DFT results

compound  system  functional  remark  electric quadrupole coupling constant C_Q of the O-17 nucleus [MHz]
amorphous form of InGaZnO₄  O atom (bonded to 1 In and 2 Ga; 3.49 Å from the defect) at interstitial H (charge -1; as a hydroxyl; nearest metals In at 2.6 Å, Zn at 2.6 Å, Ga at 2.7 Å, In at 2.7 Å and In at 2.7 Å)  LAK on r²SCAN geometries  such values missed their lab check; a learned potential made the glass; metals trap two of the electrons, and in HSE06 such forms are almost never as stable as charge +1  -3.87